Computed values

formula; space group; system; theory; C-Re bond distance at the defect site [Å]
molybdenite (MoS2); No. 194; C–Re complex (C(S)–Re(Mo)), 2H polytype, lattice fixed to experiment, defect charge 0, point group Cs; HSE; 2.025